DFT results

r2SCAN run on Cu2ZnSn0.625Ge0.375S4 (space group I-4), random solid solution finished: enthalpy of mixing = 2.7 meV/atom, mixing enthalpy interaction parameter = 0.091 eV per shared site, crystallographic density D_x = 4.53 g/cm^3, deviation from Vegard's law, (V − V_Vegard)/V_Vegard = 0.0 %
r2SCAN run on Ti0.75Cr0.25Rh3 (space group Pm-3m), random solid solution finished: enthalpy of mixing = 6.9 meV/atom, mixing enthalpy interaction parameter = 0.147 eV per shared site, crystallographic density D_x = 10.72 g/cm^3, deviation from Vegard's law, (V − V_Vegard)/V_Vegard = 0.0 %
r2SCAN+rVV10 run on Zr0.238Ti0.762Te2 (space group P-3m1), random solid solution finished: enthalpy of mixing = 9.4 meV/atom, mixing enthalpy interaction parameter = 0.155 eV per shared site, crystallographic density D_x = 6.16 g/cm^3, deviation from Vegard's law, (V − V_Vegard)/V_Vegard = 0.0 %
r2SCAN+U run on LaTi0.625Sc0.375O3 (space group Pnma), random solid solution finished: enthalpy of mixing = 3.3 meV/atom, mixing enthalpy interaction parameter = 0.070 eV per shared site, crystallographic density D_x = 6.02 g/cm^3, deviation from Vegard's law, (V − V_Vegard)/V_Vegard = 0.0 %
r2SCAN run on ScV0.25P0.75O4 (space group I4_1/amd), random solid solution finished: enthalpy of mixing = 4.1 meV/atom, mixing enthalpy interaction parameter = 0.132 eV per shared site, crystallographic density D_x = 3.72 g/cm^3, deviation from Vegard's law, (V − V_Vegard)/V_Vegard = 0.0 %
r2SCAN run on Ag2Zn0.5Fe0.5SiS4 (space group Pc), random alloy finished: enthalpy of mixing = 0.1 meV/atom, mixing enthalpy interaction parameter = 0.004 eV per shared site, total spin moment per atom = 0.00 Bohr magnetons per atom, crystallographic density D_x = 4.31 g/cm^3, deviation from Vegard's law, (V − V_Vegard)/V_Vegard = 0.0 %
r2SCAN run on Ti2.5Zr2.5Ge3 (space group P63/mcm), random alloy finished: enthalpy of mixing = 41.2 meV/atom, mixing enthalpy interaction parameter = 0.264 eV per shared site, crystallographic density D_x = 6.51 g/cm^3, deviation from Vegard's law, (V − V_Vegard)/V_Vegard = 0.9 %
r2SCAN run on Mn0.233Ga0.767Ni (space group Pm-3m), random solid solution finished: enthalpy of mixing = -12.9 meV/atom, mixing enthalpy interaction parameter = -0.144 eV per shared site, total spin moment per atom = 0.55 Bohr magnetons per atom, crystallographic density D_x = 8.64 g/cm^3, deviation from Vegard's law, (V − V_Vegard)/V_Vegard = -0.3 %
r2SCAN run on Mg0.625Zn0.375SiN2 (space group Pna2_1), random solid solution finished: enthalpy of mixing = -0.9 meV/atom, mixing enthalpy interaction parameter = -0.016 eV per shared site, crystallographic density D_x = 3.80 g/cm^3, deviation from Vegard's law, (V − V_Vegard)/V_Vegard = 0.0 %
r2SCAN run on Sc2Ge1.8Si0.2O7 (space group C2/m), random solid solution finished: enthalpy of mixing = 1.1 meV/atom, mixing enthalpy interaction parameter = 0.065 eV per shared site, crystallographic density D_x = 4.13 g/cm^3, deviation from Vegard's law, (V − V_Vegard)/V_Vegard = -0.1 %
r2SCAN run on Sc3InN0.5C0.5 (space group Pm-3m), random alloy finished: enthalpy of mixing = -6.2 meV/atom, mixing enthalpy interaction parameter = -0.124 eV per shared site, crystallographic density D_x = 4.79 g/cm^3, deviation from Vegard's law, (V − V_Vegard)/V_Vegard = 0.0 %
r2SCAN run on Sr0.083Ca0.917Ta2O6 (space group Pnma), random solid solution finished: enthalpy of mixing = 1.5 meV/atom, mixing enthalpy interaction parameter = 0.171 eV per shared site, crystallographic density D_x = 7.42 g/cm^3, deviation from Vegard's law, (V − V_Vegard)/V_Vegard = 0.0 %
r2SCAN run on Cu2Mg0.5Mn0.5SiSe4 (space group Pmn2_1), random solid solution finished: enthalpy of mixing = 0.2 meV/atom, mixing enthalpy interaction parameter = 0.006 eV per shared site, total spin moment per atom = 0.00 Bohr magnetons per atom, crystallographic density D_x = 4.86 g/cm^3, deviation from Vegard's law, (V − V_Vegard)/V_Vegard = 0.0 %
r2SCAN+rVV10 run on CdSnAs0.5P1.5 (space group I-42d), random alloy finished: enthalpy of mixing = 2.5 meV/atom, mixing enthalpy interaction parameter = 0.026 eV per shared site, crystallographic density D_x = 5.06 g/cm^3, deviation from Vegard's law, (V − V_Vegard)/V_Vegard = -0.1 %
r2SCAN run on TaNbSe3 (space group P21/m), random alloy finished: enthalpy of mixing = -9.4 meV/atom, mixing enthalpy interaction parameter = -0.094 eV per shared site, crystallographic density D_x = 8.22 g/cm^3, deviation from Vegard's law, (V − V_Vegard)/V_Vegard = 0.6 %
r2SCAN run on Au0.254Pt0.746 (space group Fm-3m), random solid solution finished: enthalpy of mixing = 45.7 meV/atom, mixing enthalpy interaction parameter = 0.241 eV per shared site, crystallographic density D_x = 20.54 g/cm^3, deviation from Vegard's law, (V − V_Vegard)/V_Vegard = -0.2 %